Calculated properties

hydroxylated rutile SnO₂(110) with 4.7 on-top OH and 4.7 bridging OH per square nanometre, reaction OH* + AcOH → OAc* + H2O (surface group's replacement), 1.29 nm² supercell | transition-state theory on r2SCAN+rVV10 (remark: not checked against measurements; sensitive to the slab's thickness) | log10(rate/s⁻¹) per free site from the gas at 1 Torr, 100 °C -2.7 | log10(rate/s⁻¹) per free site from the gas at 1 Torr, 200 °C -2.2 | log10(rate/s⁻¹) per free site from the gas at 1 Torr, 300 °C -1.9 | log10(rate/s⁻¹) per free site from the gas at 1 Torr, 400 °C -1.6 | base-10 logarithm of the rate constant (s⁻¹) at 100 °C, with the adsorbed state as the initial state 0.2 | base-10 logarithm of the rate constant (s⁻¹) at 200 °C, with the adsorbed state as the initial state 2.6
clean GaAs(110), reaction N2H4 → NHNH2* + H* (dissociative adsorption), 1.35 nm² supercell | transition-state theory on r2SCAN+rVV10 (remark: this method missed its lab check on barriers) | log10(rate/s⁻¹) per free site from the gas at 1 Torr, 400 °C -1.4 | base-10 logarithm of the rate constant (s⁻¹) at 100 °C, with the adsorbed state as the initial state -10.4 | base-10 logarithm of the rate constant (s⁻¹) at 200 °C, with the adsorbed state as the initial state -5.7 | base-10 logarithm of the rate constant (s⁻¹) at 300 °C, with the adsorbed state as the initial state -2.6 | base-10 logarithm of the rate constant (s⁻¹) at 400 °C, with the adsorbed state as the initial state -0.5
clean gold (111) surface, reaction N2H4 → NH2* + NH2* (dissociative adsorption), 1.16 nm² supercell | transition-state theory on rev-vdW-DF2//r2SCAN+rVV10 (remark: r2SCAN+rVV10 missed its lab check on barriers) | log10(rate/s⁻¹) per free site from the gas at 1 Torr, 100 °C -6.2 | log10(rate/s⁻¹) per free site from the gas at 1 Torr, 200 °C -4.5 | log10(rate/s⁻¹) per free site from the gas at 1 Torr, 300 °C -3.3 | log10(rate/s⁻¹) per free site from the gas at 1 Torr, 400 °C -2.4 | base-10 logarithm of the rate constant (s⁻¹) at 100 °C, with the adsorbed state as the initial state -4.7 | base-10 logarithm of the rate constant (s⁻¹) at 200 °C, with the adsorbed state as the initial state -1.1
SiO₂(101) (α-cristobalite, 4.9 single silanols/nm²), reaction O-W(NtBu)2(NMe2)* + H2O → O-W(NtBu)(NHtBu)(NMe2)(OH)* (addition across a double bond; following O-H* + W(NtBu)2(NMe2)2 → O-W(NtBu)2(NMe2)* + HNMe2; the grafted W is bonded to one O of the surface), cell area 1.63 nm² | transition-state theory on RPBE//r2SCAN+rVV10 (remark: not checked against measurements) | log10(r/s⁻¹) per free site from the gas at 1 Torr and 100 °C -4.9 | log10(r/s⁻¹) per free site from the gas at 1 Torr and 200 °C -3.5 | log10(r/s⁻¹) per free site from the gas at 1 Torr and 300 °C -2.6 | log10(r/s⁻¹) per free site from the gas at 1 Torr and 400 °C -1.9 | log_10 k(100 °C) for barrier crossing by the adsorbed reactant (k in s⁻¹) 2.7 | log_10 k(200 °C) for barrier crossing by the adsorbed reactant (k in s⁻¹) 4.7
NH₂/NH-terminated β-Si₃N₄(0001) (6.0 and 6.0 nm⁻², respectively), reaction N-H* + ZnMe2 → N-ZnMe* + CH4 (first ligand exchange), cell area 1.50 nm² | transition-state theory on HSE06-D3(BJ)//r2SCAN+rVV10 with a CCSD(T) cluster correction (remark: r2SCAN+rVV10 missed its lab check on barriers) | log10(r/s⁻¹) per free site from the gas at 1 Torr and 100 °C -7.7 | log10(r/s⁻¹) per free site from the gas at 1 Torr and 200 °C -5.9 | log10(r/s⁻¹) per free site from the gas at 1 Torr and 300 °C -4.6 | log10(r/s⁻¹) per free site from the gas at 1 Torr and 400 °C -3.7 | log_10 k(100 °C) for barrier crossing by the adsorbed reactant (k in s⁻¹) -5.1 | log_10 k(200 °C) for barrier crossing by the adsorbed reactant (k in s⁻¹) -1.4
bare WC(0001), ending in W, etch step CHF3(g) → CHF2 (on 3 W) + F (on 3 W) (CHF3 breaking its C-F bond), 0.88 nm² cell | transition-state theory on rev-vdW-DF2//r2SCAN+rVV10 (remark: not checked against measurements) | log10(rate/s⁻¹) per free site, from the gas at 1 Torr and 25 °C -13.7 | log10(rate/s⁻¹) per free site, from the gas at 1 Torr and 250 °C -6.5 | log10(rate/s⁻¹) per free site, from the gas at 1 Torr and 600 °C -2.4 | base-10 logarithm of the forward rate constant in s⁻¹ at 25 °C, with the adsorbed state as the initial state -5.4 | base-10 logarithm of the forward rate constant in s⁻¹ at 250 °C, with the adsorbed state as the initial state 2.5
H-precovered AlN(0001), reaction site excepted, reaction GaCl(g) + NH2* → NH(GaHCl)* (insertion in a surface bond) at a surface Al atom, H adatoms at 0.75 per surface atom, one of them on an adjacent Al, 1.00 nm² cell | transition-state theory on r2SCAN+rVV10 (remark: not checked against measurements; a lower path may exist; the surface rearranged as it relaxed) | log10(rate/s⁻¹) per free site from the gas at 1 Torr, 1100 °C 1.8 | log10(rate/s⁻¹) per free site from the gas at 1 Torr, 1350 °C 1.9 | log10(rate/s⁻¹) per free site from the gas at 1 Torr, 1600 °C 2.0 | base-10 logarithm of the rate constant (s⁻¹) at 1100 °C, with the adsorbed state as the initial state 4.6 | base-10 logarithm of the rate constant (s⁻¹) at 1350 °C, with the adsorbed state as the initial state 6.0 | base-10 logarithm of the rate constant (s⁻¹) at 1600 °C, with the adsorbed state as the initial state 6.9
Si(100)-(2×1), with one F on each dimer atom, etch step (*Si)2(*SiF)Si• + SF4(g) → (*Si)2(*SiF)SiF + SF3(g) (the dangling bond taking F from SF4), 1.18 nm² cell | transition-state theory on rev-vdW-DF2//r2SCAN+rVV10 (remark: r2SCAN+rVV10 missed its lab check on barriers; semilocal DFT tends to lower or remove radicals' barriers) | log10(r/s⁻¹) for barrier crossing per vacant site from the gas at 1 Torr and 25 °C 4.3 | log10(r/s⁻¹) for barrier crossing per vacant site from the gas at 1 Torr and 250 °C 3.4 | log10(r/s⁻¹) for barrier crossing per vacant site from the gas at 1 Torr and 600 °C 3.2 | log10 of the forward rate constant (s⁻¹) at 25 °C, starting from the adsorbed reactant 9.7 | log10 of the forward rate constant (s⁻¹) at 250 °C, starting from the adsorbed reactant 11.4 | log10 of the forward rate constant (s⁻¹) at 600 °C, starting from the adsorbed reactant 12.3
otherwise H-covered 4H-SiC(0001) with bilayer steps, reaction H(g) + SiH2Cl* → SiH2* + HCl(g) (abstraction by a radical) at a surface C atom at a step's edge, a neighbouring C bears H, 2.62 nm² cell | transition-state theory on r2SCAN+rVV10 (remark: this method missed its lab check on barriers) | log10(rate/s⁻¹) per free site from the gas at 1 Torr, 1100 °C 4.3 | log10(rate/s⁻¹) per free site from the gas at 1 Torr, 1350 °C 4.5 | log10(rate/s⁻¹) per free site from the gas at 1 Torr, 1600 °C 4.7
Ge(100)(2×1) with two H atoms per dimer (one on each Ge), etch step (*Ge)2(*GeH)GeCl + HCl(g) → (*Ge)2GeCl2 + *GeH2 (HCl breaking the Ge-Ge dimer bond), cell area 1.28 nm² | transition-state theory on HSE06-D3(BJ)//r2SCAN+rVV10 with a ωB97M-V cluster correction (remark: r2SCAN+rVV10 missed its lab check on barriers) | log10(r/s⁻¹) for barrier crossing per vacant site from the gas at 1 Torr and 25 °C -22.0 | log10(r/s⁻¹) for barrier crossing per vacant site from the gas at 1 Torr and 250 °C -11.2 | log10(r/s⁻¹) for barrier crossing per vacant site from the gas at 1 Torr and 600 °C -5.3 | log10 of the forward rate constant (s⁻¹) at 25 °C, starting from the adsorbed reactant -16.1 | log10 of the forward rate constant (s⁻¹) at 250 °C, starting from the adsorbed reactant -3.9
Si₀.₅Ge₀.₅(100) in which every dimer has its Si capped by OH and its Ge by H, on alternate sides of the row, etch step (*GeH)(*Si)2Si(OH) + H2O(g) → (*GeH)(*Si)Si(OH)2 + *SiH (H2O breaking the Si-Si back bond), initial Si coordination: O at 1.66, Si at 2.35, Si at 2.37, Ge at 2.47 Å, lateral cell area 1.22 nm² | transition-state theory on HSE06-D3(BJ)//r2SCAN+rVV10 (remark: r2SCAN+rVV10 missed its lab check on barriers; one random arrangement of the alloy) | log10(rate/s⁻¹) per free site, from the gas at 1 Torr and 25 °C -16.1 | log10(rate/s⁻¹) per free site, from the gas at 1 Torr and 250 °C -8.5 | log10(rate/s⁻¹) per free site, from the gas at 1 Torr and 600 °C -4.3 | base-10 logarithm of the forward rate constant in s⁻¹ at 25 °C, with the adsorbed state as the initial state -15.4 | base-10 logarithm of the forward rate constant in s⁻¹ at 250 °C, with the adsorbed state as the initial state -3.7 | base-10 logarithm of the forward rate constant in s⁻¹ at 600 °C, with the adsorbed state as the initial state 2.4
InP(100) 2×2 reconstruction with one H per surface P dimer, etch step *PH + HCl(g) → Cl (on 2 In) + *PH-H (HCl splitting its H-Cl bond), 1.39 nm² supercell | transition-state theory on rev-vdW-DF2//r2SCAN+rVV10 (remark: not checked against measurements) | log10(rate/s⁻¹) per free site, from the gas at 1 Torr and 25 °C -0.1 | log10(rate/s⁻¹) per free site, from the gas at 1 Torr and 250 °C 1.3 | log10(rate/s⁻¹) per free site, from the gas at 1 Torr and 600 °C 2.1 | base-10 logarithm of the forward rate constant in s⁻¹ at 25 °C, with the adsorbed state as the initial state 3.6 | base-10 logarithm of the forward rate constant in s⁻¹ at 250 °C, with the adsorbed state as the initial state 7.3 | base-10 logarithm of the forward rate constant in s⁻¹ at 600 °C, with the adsorbed state as the initial state 9.3
diamond(100)-(2×1):H, one H per dimer carbon atom, etch step (*C)2(*CH)CH + H2O(g) → (*C)(*CH)CH(OH) + *CH (H2O breaking the C-C back bond), cell area 1.01 nm² | transition-state theory on r2SCAN+rVV10 (remark: this method missed its lab check on barriers) | log10(r/s⁻¹) for barrier crossing per vacant site from the gas at 1 Torr and 25 °C -81.1 | log10(r/s⁻¹) for barrier crossing per vacant site from the gas at 1 Torr and 250 °C -44.9 | log10(r/s⁻¹) for barrier crossing per vacant site from the gas at 1 Torr and 600 °C -25.6 | log10 of the forward rate constant (s⁻¹) at 25 °C, starting from the adsorbed reactant -75.4
β-ZrF₄(-111) slab, ligand transfer F* + SiCl2(CH3)2 → Cl* + SiFCl(CH3)2, which hands Cl to a top Zr atom (originally bonded to 6 F), 1.80 nm² supercell | transition-state theory on rev-vdW-DF2//r2SCAN+rVV10 (remark: r2SCAN+rVV10 missed its lab check on barriers; the barrier may be largely the molecule's release from another site) | log10(rate/s⁻¹) per free site, from the gas at 1 Torr and 150 °C -6.1 | log10(rate/s⁻¹) per free site, from the gas at 1 Torr and 250 °C -4.9 | log10(rate/s⁻¹) per free site, from the gas at 1 Torr and 350 °C -4.1 | base-10 logarithm of the forward rate constant in s⁻¹ at 150 °C, with the adsorbed state as the initial state 0.6 | base-10 logarithm of the forward rate constant in s⁻¹ at 250 °C, with the adsorbed state as the initial state 2.7 | base-10 logarithm of the forward rate constant in s⁻¹ at 350 °C, with the adsorbed state as the initial state 4.2
five-coordinate site of GaF₃(01-12), ligand transfer F* + HBr → Br* + HF, which hands Br to a top Ga atom (originally bonded to 5 F), 2.01 nm² supercell | transition-state theory on HSE06-D3(BJ)//r2SCAN+rVV10 (remark: r2SCAN+rVV10 missed its lab check on barriers; a higher saddle may lie on the way; a lower path may exist; the saddle covers only a later part of the step) | log10(rate/s⁻¹) per free site, from the gas at 1 Torr and 150 °C 4.5 | log10(rate/s⁻¹) per free site, from the gas at 1 Torr and 250 °C 4.1 | log10(rate/s⁻¹) per free site, from the gas at 1 Torr and 350 °C 3.9 | common logarithm of k in s⁻¹ from the starting state of the path, 150 °C 3.3 | common logarithm of k in s⁻¹ from the starting state of the path, 250 °C 5.2 | common logarithm of k in s⁻¹ from the starting state of the path, 350 °C 6.6
clean GaSb(110), reaction Zn(CH3)2(g) → ZnCH3* + CH3* (dissociative adsorption; ZnCH3 goes to the Sb atom and CH3 to the Ga atom) at two bonded surface atoms (bare Ga and bare Sb), 1.58 nm² cell | transition-state theory on rev-vdW-DF2//r2SCAN+rVV10 (remark: r2SCAN+rVV10 missed its lab check on barriers) | log10(rate/s⁻¹) per free site from the gas at 1 Torr, 400 °C 2.4 | log10(rate/s⁻¹) per free site from the gas at 1 Torr, 550 °C 2.3 | log10(rate/s⁻¹) per free site from the gas at 1 Torr, 700 °C 2.3 | base-10 logarithm of the rate constant (s⁻¹) at 400 °C, with the adsorbed state as the initial state 9.8 | base-10 logarithm of the rate constant (s⁻¹) at 550 °C, with the adsorbed state as the initial state 10.3 | base-10 logarithm of the rate constant (s⁻¹) at 700 °C, with the adsorbed state as the initial state 10.6
otherwise bare InN(10-10), reaction NH3(g) + CH3* → NH2* + CH4(g) (exchange with a surface group; the molecule's H atom bonds to the surface group's C atom, and the rest of the molecule stays on the surface) at a surface In atom, neighbouring N atom carrying H, lateral cell area 1.61 nm² | transition-state theory on RPBE//r2SCAN+rVV10 (remark: not checked against measurements; the barrier may be largely the molecule's release from another site) | log10(rate/s⁻¹) per free site from the gas at 1 Torr, 400 °C -2.5 | log10(rate/s⁻¹) per free site from the gas at 1 Torr, 550 °C -1.7 | log10(rate/s⁻¹) per free site from the gas at 1 Torr, 700 °C -1.1 | base-10 logarithm of the rate constant (s⁻¹) at 400 °C, with the adsorbed state as the initial state 2.5 | base-10 logarithm of the rate constant (s⁻¹) at 550 °C, with the adsorbed state as the initial state 4.4 | base-10 logarithm of the rate constant (s⁻¹) at 700 °C, with the adsorbed state as the initial state 5.7
hydroxylated α-Al2O3(0001), with 15.3 bridging OH per nm², reaction O-H* + Si3H8 → O-SiH2(SiH3)* + SiH4 (first ligand exchange), 1.37 nm² cell | transition-state theory on r2SCAN+rVV10 (remark: this method missed its lab check on barriers) | log10(r/s⁻¹) per free site from the gas at 1 Torr and 100 °C -13.5 | log10(r/s⁻¹) per free site from the gas at 1 Torr and 200 °C -10.7 | log10(r/s⁻¹) per free site from the gas at 1 Torr and 300 °C -8.8 | log10(r/s⁻¹) per free site from the gas at 1 Torr and 400 °C -7.5 | log_10 k(100 °C) for barrier crossing by the adsorbed reactant (k in s⁻¹) -7.7 | log_10 k(200 °C) for barrier crossing by the adsorbed reactant (k in s⁻¹) -3.6
otherwise H-covered Ge(001)-2×1, reaction Ge2H6(g) → GeH3* + GeH3* (dissociative adsorption; GeH3 goes to the Ge atom and GeH3 to the Ga atom) at the two atoms of one dimer (bare Ge and bare Ga), 2.56 nm² cell | transition-state theory on RPBE//r2SCAN+rVV10 (remark: r2SCAN+rVV10 missed its lab check on barriers) | log10(rate/s⁻¹) per free site from the gas at 1 Torr, 300 °C -6.3 | log10(rate/s⁻¹) per free site from the gas at 1 Torr, 400 °C -5.1 | log10(rate/s⁻¹) per free site from the gas at 1 Torr, 500 °C -4.1
LaF3(0001), ligand transfer F* + Zn(CH3)2 → CH3* + ZnF(CH3), which hands CH3 to a top La atom (originally bonded to 9 F), 1.33 nm² cell | transition-state theory on r2SCAN+rVV10 (remark: this method missed its lab check on barriers; a lower path may exist; the products lie above the transition state) | log10(rate/s⁻¹) per free site, from the gas at 1 Torr and 150 °C -13.1 | log10(rate/s⁻¹) per free site, from the gas at 1 Torr and 250 °C -10.3 | log10(rate/s⁻¹) per free site, from the gas at 1 Torr and 350 °C -8.3 | base-10 logarithm of the forward rate constant in s⁻¹ at 150 °C, with the adsorbed state as the initial state -9.7 | base-10 logarithm of the forward rate constant in s⁻¹ at 250 °C, with the adsorbed state as the initial state -5.3 | base-10 logarithm of the forward rate constant in s⁻¹ at 350 °C, with the adsorbed state as the initial state -2.3
clean InAs(001)-β2(2×4), reaction H2(g) → H* + H* (dissociative adsorption) at the two atoms of one dimer (bare As and bare As), the dimer is a top one, 2.96 nm² cell | transition-state theory on RPBE//r2SCAN+rVV10 (remark: r2SCAN+rVV10 missed its lab check on barriers) | log10(rate/s⁻¹) per free site from the gas at 1 Torr, 400 °C -11.8 | log10(rate/s⁻¹) per free site from the gas at 1 Torr, 550 °C -8.8 | log10(rate/s⁻¹) per free site from the gas at 1 Torr, 700 °C -6.7
adsorbate-free α-MoO₃(010), ligand transfer O* + GeF4 → O-GeF3* + F*, which hands F to a top Mo atom (originally bonded to 6 O), 1.29 nm² supercell | transition-state theory on RPBE//r2SCAN+rVV10 (remark: not checked against measurements; the slab may be too thin) | log10(rate/s⁻¹) per free site, from the gas at 1 Torr and 150 °C -17.7 | log10(rate/s⁻¹) per free site, from the gas at 1 Torr and 250 °C -14.2 | log10(rate/s⁻¹) per free site, from the gas at 1 Torr and 350 °C -11.8
hydroxylated monoclinic HfO2(-111), with 2.3 terminal OH and 2.3 bridging OH per nm², reaction O-GaMe2* + H2O → O-GaMe(OH)* + CH4 (co-reactant's ligand exchange; following O-H* + GaMe3 → O-GaMe2* + CH4; the grafted Ga is bonded to one O and one OH of the surface), 1.31 nm² cell | transition-state theory on rev-vdW-DF2//r2SCAN+rVV10 (remark: r2SCAN+rVV10 missed its lab check on barriers; a higher saddle may lie on the way; the barrier may be largely the molecule's release from another site) | log10(r/s⁻¹) per free site from the gas at 1 Torr and 300 °C 2.2 | log10(r/s⁻¹) per free site from the gas at 1 Torr and 400 °C 2.2 | log_10 k(100 °C) for barrier crossing by the adsorbed reactant (k in s⁻¹) -2.5 | log_10 k(200 °C) for barrier crossing by the adsorbed reactant (k in s⁻¹) 0.6 | log_10 k(300 °C) for barrier crossing by the adsorbed reactant (k in s⁻¹) 2.7 | log_10 k(400 °C) for barrier crossing by the adsorbed reactant (k in s⁻¹) 4.1
clean (101) surface of TiO₂ (anatase, I4_1/amd), etch step F2(g) → F (on 1 O) + F (on 1 Ti) (F2 breaking its F-F bond), cell area 1.16 nm² | transition-state theory on r2SCAN+rVV10 (remark: not checked against measurements) | log10(r/s⁻¹) for barrier crossing per vacant site from the gas at 1 Torr and 600 °C 4.5
HfF4(-111), ligand transfer F* + HCl → Cl* + HF, which hands Cl to a top Hf atom (originally bonded to 6 F), 1.78 nm² cell | transition-state theory on RPBE//r2SCAN+rVV10 (remark: r2SCAN+rVV10 missed its lab check on barriers; the barrier may be largely the molecule's release from another site) | log10(rate/s⁻¹) per free site, from the gas at 1 Torr and 150 °C -3.2 | log10(rate/s⁻¹) per free site, from the gas at 1 Torr and 250 °C -2.2 | log10(rate/s⁻¹) per free site, from the gas at 1 Torr and 350 °C -1.4
clean rutile-type GeO₂(110), etch step COF2(g) → COF (on 1 O) + F (on 1 Ge) (COF2 breaking its C-F bond), cell area 1.07 nm² | transition-state theory on HSE06-D3(BJ)//r2SCAN+rVV10 (remark: not checked against measurements; sensitive to the slab's thickness) | log10(r/s⁻¹) for barrier crossing per vacant site from the gas at 1 Torr and 25 °C -2.5 | log10(r/s⁻¹) for barrier crossing per vacant site from the gas at 1 Torr and 250 °C -1.1 | log10(r/s⁻¹) for barrier crossing per vacant site from the gas at 1 Torr and 600 °C -0.1 | log10 of the forward rate constant (s⁻¹) at 25 °C, starting from the adsorbed reactant -1.1 | log10 of the forward rate constant (s⁻¹) at 250 °C, starting from the adsorbed reactant 4.7 | log10 of the forward rate constant (s⁻¹) at 600 °C, starting from the adsorbed reactant 7.8
H-passivated Ge(001)-(2×1), reaction SiH4(g) + H* → SiH3* + H2(g) (exchange with a surface group; the molecule's Si atom gives one of its own H atoms to the leaving group, and takes the surface's) at a surface Sn atom next to Ge, 2.56 nm² supercell | transition-state theory on r2SCAN+rVV10 (remark: not checked against measurements; a lower path may exist) | log10(rate/s⁻¹) per free site from the gas at 1 Torr, 300 °C -13.7 | log10(rate/s⁻¹) per free site from the gas at 1 Torr, 400 °C -10.8 | log10(rate/s⁻¹) per free site from the gas at 1 Torr, 500 °C -8.6 | base-10 logarithm of the rate constant (s⁻¹) at 300 °C, with the adsorbed state as the initial state -6.1